ScAuSn(110) [F-43m] on PtP₂(110) [Pa-3]; r2SCAN+rVV10 with HSE06 band edges; VBO (ScAuSn − PtP₂): 0.73 eV; CBO (ScAuSn − PtP₂): -0.87 eV
Ba₀.₅Ca₀.₅ZrO₃/BaZrO₃ on a (001) Ba₀.₅Ca₀.₅ZrO₃ substrate; a dielectric-dependent hybrid + spin-orbit coupling; VBO (Ba₀.₅Ca₀.₅ZrO₃ − BaZrO₃): -0.096 eV; computed band gap E_g of Ba₀.₅Ca₀.₅ZrO₃: 5.555 eV; computed band gap E_g of BaZrO₃: 5.284 eV
a-Nd₂O₃–monolayer MoTe₂ interface; r2SCAN with hybrid band edges (remark: a learned potential made the glass; this method failed its lab check; 4f levels left out); electron tunneling barrier: 2.948 eV; hole tunneling barrier: 0.632 eV
Fm-3m HfO2(110) on Cmc21 Si2N2O(110); r2SCAN+rVV10; work of separation W_sep: 2.81 J/m²; shortest interatomic distance across the interface: 1.63 angstrom; interfacial dipole energy: -1.05 eV
Te in place of N at the interface of Al0.25Ga0.75N on GaN(0001), 2.85×10¹⁴ per cm²; r²SCAN; energy at the N site in bulk GaN relative to the main interface site: 0.02 eV; energy at the N site in the sixth atomic layer of GaN relative to the main interface site: 0.02 eV; energy with respect to the main interfacial site when substituting for nitrogen in the fourth atomic layer of GaN: 0.00 eV; ΔE (substituting for N in GaN atomic layer 2, relative to the main interface site): 0.04 eV; E(N site, 1st atomic layer of Al₀.₂₅Ga₀.₇₅N) − E(main interface site): 0.08 eV; energy at the N site in bulk Al₀.₂₅Ga₀.₇₅N relative to the main interface site: 0.29 eV
β-Ga₂O₃/β-AlIn₀.₅Ga₀.₅O₃ on a (001) β-Ga₂O₃ substrate; a dielectric-dependent hybrid + spin-orbit coupling (remark: this method failed a lab check: barrier for holes); VBO (β-Ga₂O₃ − β-AlIn₀.₅Ga₀.₅O₃): -0.065 eV
a-Al₂Ti₂O₇–InAs interface; r2SCAN with hybrid band edges (remark: a learned potential made the glass; this method failed its lab check); electron tunneling barrier: 2.378 eV; hole tunneling barrier: 2.954 eV
La(111)/YF₃(001) (β-YF3 type); r2SCAN+rVV10; equilibrium interface separation d_eq: 1.99 angstrom
Hf₅Si₃(10-10) [P6₃/mcm]/ZnSe(110) [F-43m]; r2SCAN+rVV10; shortest interatomic distance across the interface: 2.53 angstrom; interfacial dipole energy: -0.63 eV
platinum substitution for cobalt at the CoSi₂(001)/Si(001) interface with half an atomic plane of Co, sheet concentration of 0.84×10¹⁴ atoms/cm²; r²SCAN (remark: an idealized interface; this method failed its lab check); ΔSBH for electrons (doped − undoped): -0.05 eV
Pm-3m TbMg(110) on F-43m BN(110); r2SCAN+rVV10 (remark: this method failed a lab check: work of separation); work of separation W_sep: 1.65 J/m²
GeSe(100) [Pnma] on Mg₄Ta₂O₉(0001) [P-3c1]; r2SCAN+rVV10 with HSE06 band edges; VBO (GeSe − Mg₄Ta₂O₉): 1.71 eV; CBO (GeSe − Mg₄Ta₂O₉): -2.84 eV
In₂S₃(001) [I4₁/amd]/BaSe₃(001) [P-42₁m]; r2SCAN+rVV10; work of separation W_sep: 0.32 J/m²; shortest interatomic distance across the interface: 2.88 angstrom; interfacial dipole energy: 0.64 eV
GeSn (Sn content 3.125%)/ZnMgSe (Zn content 93.75%) on a (110) GaAs substrate; HSE06 + spin-orbit coupling (remark: this method failed a lab check: barrier for electrons); CBO (Zn₀.₉₃₇₅Mg₀.₀₆₂₅Se − Ge₀.₉₆₈₇₅Sn₀.₀₃₁₂₅): 0.107 eV
Rh₃Mo/a-SiO₂; r²SCAN (remark: a learned potential made the glass); effective work function: 4.504 eV; vacuum work function of the separated metal slab: 4.595 eV; unrelaxed work of separation: 0.713 J/m²
crystalline VN/a-ZrO₂; r2SCAN with HSE06 band edges (remark: a learned potential made the glass; doubtful); p-type barrier height: 3.958 eV
NiSi₂ in contact with ZnSe(001); r2SCAN with HSE06 band edges (remark: this method failed a lab check: a barrier's change between two contacts on one III–V crystal; this method failed a lab check: a barrier's change between two nitrides or other such compounds on Si or Ge); n-type barrier height: 0.86 eV; p-type barrier height: 1.43 eV
CaAg(111) [Cmcm]/Mg₂PN₃(100) [Cmc2₁]; r2SCAN+rVV10 (remark: this method failed a lab check: work of separation); work of separation W_sep: 1.12 J/m²
ZrRu2 on InAs(001); r²SCAN; γ_int: 0.49 J/m²
film of Pt₂Si(100) [I4/mmm] on PbSe(100) [Fm-3m]; r2SCAN+rVV10 with HSE06 band edges (remark: this method failed a lab check: a barrier's change between two metals on one substrate); p-type barrier height: 0.23 eV
YNi in contact with GaN(000-1); r2SCAN with HSE06 band edges (remark: this method failed its lab check); n-type barrier height: 0.52 eV; p-type barrier height: 2.63 eV
ScPd₃(100) [Pm-3m]/CaMg₂Sb₂(0001) [P-3m1]; r2SCAN+rVV10; shortest interatomic distance across the interface: 2.48 angstrom; interfacial dipole energy: 1.54 eV
Sb(0001)/MoSi₂(110) (molybdenum disilicide type); r2SCAN+rVV10; work of separation W_sep: 1.34 J/m²; θ_c: 0 degrees; equilibrium interface separation d_eq: 2.22 angstrom
In₅Cl₉(10-11) [R-3c] on Sr₃SiO₅(101) [P4/ncc]; r2SCAN+rVV10 with HSE06 band edges; VBO (In₅Cl₉ − Sr₃SiO₅): -0.14 eV; CBO (In₅Cl₉ − Sr₃SiO₅): -2.07 eV
V(110) contact to monolayer ZrSe₃; r2SCAN+rVV10 (remark: the sheet didn't stay whole); unrelaxed work of separation W_sep: 4.930 J/m²; interfacial separation d_int: 1.942 angstrom; contact work function: 4.931 eV; ΔE_vac on adding the sheet: 0.411 eV
HfH2 on Ge(111); r2SCAN with HSE06 band edges (remark: this method failed its lab check); n-type barrier height: 0.55 eV; p-type barrier height: 0.10 eV
TiSe₂ contact to monolayer PtS₂; r2SCAN+rVV10 with HSE06 band edges (remark: this method failed a lab check: a barrier's change between two contacts, against spectra); n-type barrier height: 1.209 eV; p-type barrier height: 1.441 eV
PbHfO₃/PbSnO₃ on a (001) BaSnO₃ substrate; a dielectric-dependent hybrid + spin-orbit coupling; VBO (PbHfO₃ − PbSnO₃): 0.290 eV; computed band gap E_g of PbHfO₃: 3.327 eV; computed band gap E_g of PbSnO₃: 2.989 eV
TeO₂(101) [P4₁2₁2] on CdO(100) [Fm-3m]; r2SCAN+rVV10 with HSE06 band edges; VBO (TeO₂ − CdO): -0.80 eV; CBO (TeO₂ − CdO): 2.44 eV
TaC(100) [Fm-3m]/Lu₂Ti₂O₇(100) [Fd-3m]; r2SCAN+rVV10; shortest interatomic distance across the interface: 2.03 angstrom; interfacial dipole energy: -1.69 eV
BaMg₂Sb₂(0001) [P-3m1]/In₄Sn₃O₁₂(001) [P-1]; r2SCAN+rVV10; work of separation W_sep: 2.13 J/m²; shortest interatomic distance across the interface: 1.91 angstrom; interfacial dipole energy: -1.67 eV
Er₃Si₅ in contact with Si(001), with interfacial P; r2SCAN with HSE06 band edges (remark: this method failed its lab check; 4f levels left out); n-type barrier height: 0.19 eV; p-type barrier height: 0.93 eV